Calculated properties

When a 3-atom Pd cluster on Cu(100) (lowest flat-lying form) is calculated with r2SCAN+rVV10, the minimum Pd–Pd distance within the cluster is 2.64 Å, the d_min(Cu_surf) is 2.46 Å, the net atomic charge summed over the cluster, Bader method is -0.76 e, the cluster net spin magnetic moment from Hirshfeld analysis is 0.0 μ_B and the cluster–substrate binding energy excluding the relaxation of the detached cluster (positive = bound) is 9.92 eV.
We ran r2SCAN+rVV10//PBE0-D3(BJ) on the gas-phase reaction MoO2F → MoO2 + F and found that its enthalpy of reaction at 298 K is 580.2 kJ mol⁻¹.